{"formula": "MoCu4", "sg": "I4/mmm", "case": "(110) surface, 5.4 Å film", "xc": "LDA", "remark": "doubtful: it includes the strain energy of another functional's geometry", "E_surf [J/m^2]": 2.77}
{"formula": "(010) MoWSiGe3 surface", "sg": "Cm, no. 8", "case": "9.8-Å-thick slab", "xc": "r²SCAN+SOC", "work function [eV]": 4.84}
{"formula": "Sc5Si3", "sg": "P63/mcm, no. 193", "case": "iron-on-silicon substitution (Fe(Si)), 1-in-12 replacement", "xc": "PBEsol", "DOS within ~0.4 eV of EF [states/eV per atom]": 0.748}
{"formula": "Y3Pd2Zn", "sg": "P-3m1", "xc": "PBEsol", "lowest ω_opt(Γ) (< 0 if imaginary) [cm-1]": 49.98}
{"formula": "AgK5O2Cl2", "sg": "Cmmm, no. 65", "xc": "PBEsol", "calculated largest spacing between adjacent energy levels near the Fermi level [eV]": 1.862, "calculated gap between the highest occupied and lowest unoccupied levels [eV]": 1.862}
{"formula": "SiSSe", "sg": "P21/c, no. 14", "lab value": "SiSSe (phase not stated): density = 2.63 g/cm³ (orthorhombic, shock-synthesised)", "xc": "HSE06+D3", "cell length a [Å]": 6.776, "lattice constant b [Å]": 7.855, "c-axis lattice parameter [Å]": 6.185, "crystallographic density Dx [g/cm³]": 2.935, "avg. NN distance rNN [Å]": 2.175, "∠(a, c) of the conventional cell [degrees]": 107.0}
{"formula": "Ir2Si", "sg": "Pnma, no. 62", "case": "gold-on-silicon substitution (Au(Si)), 1-in-8 replacement", "xc": "HSE06", "DOS within ~0.4 eV of EF [states/eV per atom]": 0.325}
{"formula": "perovskite SnBaO3", "case": "ruthenium-on-tin substitution (Ru(Sn)), 1-in-8 replacement", "xc": "vdW-DF-cx", "remark": "doubtful: it includes the strain energy of another functional's geometry", "substitution energy E_sub [eV]": 2.90}
{"formula": "MnAsS4", "sg": "C2/m, no. 12", "case": "2D sheet, 1L nanosheet", "xc": "HSEsol", "calculated band-gap energy [eV]": 0.00}
{"formula": "IrCo5V6", "sg": "Immm, no. 71", "xc": "PBEsol", "magnetic moment [Bohr magnetons per atom]": 0.88}
{"formula": "Mn2Ni2Co", "sg": "Cm", "xc": "PET-OMat-S (machine-learned potential)", "volume per atom [Å^3/atom]": 10.8}
{"formula": "BiCaS2Br", "sg": "C2/m, no. 12", "xc": "r²SCAN", "calculated smallest direct gap [eV]": 2.468}
{"formula": "A15 AuV3", "case": "germanium-on-vanadium substitution (Ge(V)), 1-in-24 replacement", "xc": "r²SCAN", "cell length a [Å]": 4.847, "mean dopant–neighbour distance over the 14 closest atoms [Å]": 2.843, "relative change in volume per atom [%]": 0.414}
{"formula": "RuB", "sg": "P-6m2, no. 187", "case": "nickel-on-ruthenium substitution (Ni(Ru)), 1-in-18 replacement", "xc": "MACE-MPA-0 (machine-learned potential)", "substitution energy E_sub [eV]": 0.79}
{"formula": "(110) Al3Ag surface", "sg": "P4/nmm, no. 129", "case": "10.2-Å-thick slab", "xc": "LDA", "DOS within ~0.2 eV of EF [states/eV per atom]": 0.483}
{"formula": "HgCdSSe", "sg": "P3m1, no. 156", "case": "iodine-on-sulfur substitution (I(S)) (next to 4 Cd), 1-in-9 replacement", "xc": "PBEsol", "substitution energy E_sub [eV]": 0.60}
{"formula": "W4VNb5", "sg": "P4/mmm, no. 123", "xc": "vdW-DF3-opt1", "DOS within ~0.2 eV of EF [states/eV per atom]": 0.861}
{"formula": "(100) AlGaAu2Ba surface", "sg": "P4/nmm, no. 129", "case": "9.2-Å-thick slab", "xc": "MACE-MPA-0 (machine-learned potential)", "E_surf [J/m^2]": 0.63}
{"formula": "AlAu3Pd", "sg": "C2/m, no. 12", "xc": "BEEF-vdW", "remark": "doubtful: it includes the strain energy of another functional's geometry", "formation energy from the elements [eV per atom]": -0.27}
{"formula": "Al2TaTi", "sg": "P4/mmm, no. 123", "case": "gallium-on-aluminum substitution (Ga(Al)), 1-in-16 replacement", "xc": "PBEsol", "DOS within ~0.4 eV of EF [states/eV per atom]": 0.610}
{"formula": "ScIn4GaN6", "sg": "Cm", "xc": "HSE06", "calculated largest spacing between adjacent energy levels near the Fermi level [eV]": 1.568, "calculated gap between the highest occupied and lowest unoccupied levels [eV]": 1.568}
{"formula": "AgRaSF", "sg": "P4/nmm, no. 129", "case": "cadmium-on-silver substitution (Cd(Ag)), 1-in-8 replacement", "xc": "optB88-vdW", "remark": "doubtful: it includes the strain energy of another functional's geometry", "substitution energy E_sub [eV]": 0.52}
{"formula": "GaPd8Ge2", "sg": "Immm, no. 71", "xc": "r²SCAN", "volume per atom [Å^3/atom]": 15.0}
{"formula": "Cu2TaTiGe4", "sg": "P4mm, no. 99", "xc": "HSE06", "DOS within ~0.4 eV of EF [states/eV per atom]": 0.181}